Calculated properties

Crystal & Symmetry & System & Method & Remark & Result \\
\hline
rhombohedral K₂InBiI₆ & #146 & - & PBEsol & - & hole mass (harmonic mean over directions) 0.157 m_e; shear modulus (Hill average) 4.20 GPa; Young's modulus (Hill average) 11.43 GPa; elastic constant C11 19.94 GPa; elastic constant C12 12.31 GPa \\
monoclinic Ag₃P₁₁ & #8 & -3% biaxial strain in the (001) plane & PBEsol & - & hole mass (harmonic mean over directions) 0.298 m_e; energy relative to the unstrained cell 14.63 meV/atom; mean in-plane stress, positive in tension -4.011 GPa \\
weberite-type La₃NbO₇ & #62 & -2.4% biaxial strain in the (100) plane & PBEsol & - & hole mass (harmonic mean over directions) 2.112 m_e; energy relative to the unstrained cell 10.27 meV/atom; mean in-plane stress, positive in tension -4.698 GPa \\
rhombohedral BaAl₂ZrO₆ & #155 & at 12 GPa & PBEsol & - & hole mass (harmonic mean over directions) 0.980 m_e \\
orthorhombic Na₃VSe₄ & #71 & - & r2SCAN & doubtful & hole mass (harmonic mean over directions) 3.982 m_e \\
ilmenite-type lithium metaniobate & - & +0.75% uniaxial strain along [1-100] & vdW-DF-cx & doubtful & hole mass (harmonic mean over directions) 1.772 m_e \\
triclinic C₁₂H₁₀Cl₂HgN₂O₄ & #2 & -1.5% biaxial strain in the (001) plane & HSE06+D3 & doubtful & hole mass (harmonic mean over directions) 2.657 m_e \\
Ti4IrRh3As4 & P-43m & on the lattice of Hf4IrRh3As4 & MN15-L & - & hole mass (harmonic mean over directions) 0.518 m_e \\
monoclinic In₂S₃ (diindium trisulfide) & #9 & -3% uniaxial strain along [010] & mBEEF & - & hole mass (harmonic mean over directions) 1.325 m_e \\
trigonal Pt₃Nb₂S₈ & #164 & - & r²SCAN+rVV10 & doubtful & hole mass (harmonic mean over directions) 1.851 m_e \\
C6H12Se2 & P-1 & - & r2SCAN & doubtful & hole mass (harmonic mean over directions) 4.301 m_e \\
tetragonal bismuth(III) oxybromide & - & - & r²SCAN+rVV10 & - & hole mass (harmonic mean over directions) 0.982 m_e \\
scheelite-type calcium molybdenum oxide & #88 & +6.75% shear strain between [110] and [001] & r2SCAN & doubtful & hole mass (harmonic mean over directions) 2.191 m_e \\
monoclinic Pb₂Sn₂HgS₅ & #8 & - & r2SCAN & doubtful & hole mass (harmonic mean over directions) 0.648 m_e \\
Co2ClI5 & Amm2 & - & r²SCAN+rVV10 & - & hole mass (harmonic mean over directions) 1.237 m_e \\
HfTiNi2Si2 & R3m & -1.5% biaxial strain in the (0001) plane & TM & - & hole mass (harmonic mean over directions) 0.889 m_e; energy relative to the unstrained cell 8.103 meV/atom; mean in-plane stress, positive in tension -5.350 GPa \\
monoclinic CuBi₂F₈ & #12 & - & r2SCAN & doubtful & hole mass (harmonic mean over directions) 5.622 m_e \\
orthorhombic BiMoN₃ & #40 & +2% uniaxial strain along [100] & vdW-DF3-opt2 & - & hole mass (harmonic mean over directions) 0.487 m_e \\
trigonal CdHg₃Zn₄S₈ & #156 & - & PBEsol & - & hole mass (harmonic mean over directions) 0.230 m_e; shear modulus (Hill average) 22.58 GPa; Young's modulus (Hill average) 60.89 GPa; elastic constant C11 93.37 GPa; elastic constant C12 51.63 GPa \\
triclinic KHSO₃ & #2 & - & TM & doubtful & hole mass (harmonic mean over directions) 4.538 m_e \\
orthorhombic CH₄N₂Te & #62 & - & r²SCAN+D3(BJ) & doubtful & hole mass (harmonic mean over directions) 1.921 m_e \\
monoclinic Si₂H₇NS & #9 & - & r²SCAN+rVV10 & doubtful & hole mass (harmonic mean over directions) 1.775 m_e \\
Al5N3As2 & C2 & - & r2SCAN & doubtful & hole mass (harmonic mean over directions) 1.393 m_e \\
Ta2Se5 & Pmmn & - & r²SCAN+D3(BJ) & - & hole mass (harmonic mean over directions) 0.833 m_e \\